Computed values

| compound | symmetry | case | functional | V/N [A^3/atom] |
|---|---|---|---|---|
| VCoGe | P63/mmc, #194 | biaxial ε∥ = -2.4%, (0001) plane | LDA | 11.4 |
| Ca6NiPd2In3 | Cmmm, #65 | - | r²SCAN | 24.5 |
| GaAlN2 | P4/nmm, #129 | - | r²SCAN | 8.8 |
| SrCu2Sn | R-3m, #166 | - | SCAN | 22.5 |